DFT results

According to HSE06 hybrid DFT, the oxygen-vacancy–nitrogen complex near the interface of o-HfO2(100) grown on a-SiO2 (within orthorhombic-phase HfO2 at a distance of 0.7 Å from interface 1) (remark: one site in one model; the defect moves or rebonds away from this site; this method missed its lab check) has an isotropic N-14 hyperfine coupling of the atom with the most spin (charge state +4) of 36.6 MHz.
According to HSE06 hybrid DFT, substitutional nitrogen (N_O) with additional hydrogen near the a-Al2O3/a-InGaZn4O7 heterointerface (d_int = 0.3 Å (in a-Al2O3, from interface #1)) (remark: one site in one model; this method missed its lab check) has an isotropic N-14 hyperfine coupling of the atom with the most spin (charge state -1) of 20.2 MHz.
At the HSE06 hybrid DFT level, V_O + N near the interface of a-SiO2 on a-InGaZnO4 (model 2) (d_int = 0.5 Å (in a-InGaZnO4, from interface #1)) (remark: one site in one model; this method missed its lab check) shows an isotropic N-14 hyperfine coupling of the atom with the most spin (charge state +4) of 40.8 MHz.
At the HSE06 hybrid DFT level, near-interfacial N_i defect in an a-HfO2/a-InGaZn4O7 stack (0.6 Å into the amorphous HfO2 from interface 2, bonded to 3 O at charge +5, bonded to 1 Hf + 1 In + 1 O + 1 Zn at charge -1) (remark: one site in one model; its depth differs with its charge; this method missed its lab check) shows an isotropic N-14 hyperfine coupling of the atom with the most spin (charge state +2) of 39.9 MHz.
According to HSE06 hybrid DFT, N interstitial near the SiO2/Si3N4 interface (defect bonded to 1 O and 1 Si at q = 0 and to 1 O and 2 Si at q = -1, located in amorphous SiO2 5.6 Å from interface 1) (remark: one site in one model; this method missed its lab check) has an isotropic N-14 hyperfine coupling of the atom with the most spin (charge state 0) of 29.2 MHz.
At the HSE06 hybrid DFT level, the Ga vacancy plus 3 H near the interface of Al2O3 on GaN(0001) (distance from interface 1 0.8 Å, within GaN, (0001) Ga-face in contact with Al2O3) (remark: one site in one model; the defect moves or rebonds away from this site; this method missed its lab check) shows an isotropic N-14 hyperfine coupling of the atom with the most spin (charge state +3) of 32.6 MHz.
According to HSE06 hybrid DFT, a Ga vacancy with added H near the interface of pseudomorphic Al0.25Ga0.75N on GaN(0001) (4.2 Å into the Al0.25Ga0.75N from interface 1, the Ga face, (0001), of GaN against Al0.25Ga0.75N) (remark: one site in one model; the defect moves or rebonds away from this site; this method missed its lab check) has an isotropic N-14 hyperfine coupling of the atom with the most spin (charge state +3) of 39.8 MHz.
At the HSE06 hybrid DFT level, a near-interface Ga vacancy, SiO2 on the polar faces of Al0.25Ga0.75N (0.8 Å into the Al0.25Ga0.75N from interface 1, the metal face, (0001), of Al0.25Ga0.75N against SiO2, at a site bonded to 3 N + 1 O) (remark: one site in one model; this method missed its lab check) shows an isotropic N-14 hyperfine coupling of the atom with the most spin (charge state -2) of 33.2 MHz.